Computed values

A slab cut parallel to the (001) plane of As2 Ba1 Ir1 (~11 Å thick, indexed on the ordered crystal's axes, outermost Ir replaced by Ru) was studied in HISS, where its theoretical energy band gap equals 0.0 eV. Cu1 Ga1 Pt4 (100) [#12] (thickness t = 5.5 Å) was studied in vdW-DF2, where its theoretical energy band gap equals 0.0 eV. Al1 Mo3 V3 [#2] was studied in HSE06, where its theoretical energy band gap equals 0.0 eV. MgTiTa [P4/nmm] was studied in HSEsol, where its theoretical energy band gap equals 0.0 eV. A slab cut parallel to the (100) plane of Fe3 Ir1 (film thickness ca. 8 Å, {0001} surface in the underlying hexagonal setting, Ru substitution at the outermost Fe positions) was studied in TASK, where its theoretical energy band gap equals 0.0 eV. The (110) surface of CaMgLa2 [P4/mmm] (8.5 Å film) was studied in HSE03+SOC, where its theoretical energy band gap equals 0.0 eV. The (11-20) surface of PbSn2S3 [P-3m1] (8.2 Å film) was studied in TASK, where its theoretical energy band gap equals 1.7 eV. Within HISS, the (100) surface of SrPd2InSi [P4/nmm] (6.5 Å film) is found to have a theoretical energy band gap of 0.0 eV. Within HSE06+D3, ordered Hf<sub>0.75</sub>Ti<sub>0.25</sub>Se<sub>2</sub> [#166] is found to have a theoretical energy band gap of 0.7 eV. Within rVV10, an atomically thin sheet of Hf1 Se3 Te3 Zr2 [#8] (layer count 1) is found to have a theoretical energy band gap of 0.0 eV. Within DD-r²SCANH, Rb2 S3 Se1 Sr1 Zn2 [#8] is found to have a theoretical energy band gap of 4.0 eV. Within HISS+SOC, Ag1 Sb1 Se1 (010) [#62] (thickness t = 6.4 Å) is found to have a theoretical energy band gap of 1.5 eV. Within HSE06, a slab cut parallel to the (110) plane of Ir4 Ni1 Rh4 (~11 Å thick, indexed on the ordered crystal's axes, outermost Ir replaced by Pd) is found to have a theoretical energy band gap of 0.0 eV. The (010) surface of Hg3STe2 [Imm2] (20.1 Å film) was studied in HSEsol, where its theoretical energy band gap equals 0.4 eV. Ir1 S1 Sb1 (100) [#29] (thickness t = 6.0 Å) was studied in evGW0@PBEsol, where its theoretical energy band gap equals 1.0 eV. Sb2 Zn1 (001) [#14] (thickness t = 8.6 Å) was studied in HSE06, where its theoretical energy band gap equals 1.2 eV.